DFT results

Compound, Space group, Method, "Near-Fermi-level density of states (DOS, window half-width ≈ 0.2 eV) [states/eV per atom]", Direction-averaged Drude plasma frequency [eV], Free-carrier plasma energy in the ab plane [eV], "Product of resistivity and electron mean free path, averaged over directions [10⁻¹⁶ Ω m²]", ab-plane ρ × λ [10⁻¹⁶ Ω m²], c-axis resistivity–mean free path product [10⁻¹⁶ Ω m²]
WTaSi₄, P4/mmm, PBEsol, 0.212, 3.858, 4.453, 22.52, 17.06, 62.61